Calculated properties

When an N atom (bonded to 2 C and Si, and to Zn of the surface; one of 2 alike) of intact adsorbed SiMe2(NMe2)2 on InGaZnO4 (amorphous, bare surface) (areal coverage of 0.86 per square nanometer) is calculated with HSE06 ΔSCF on r²SCAN+rVV10 geometries (remark: not checked against measurements; one small patch, and a learned potential made the glass), the N 1s CLS (ref.: N bonded to 2 C and 1 Si in BDMADMS gas) is 2.24 eV.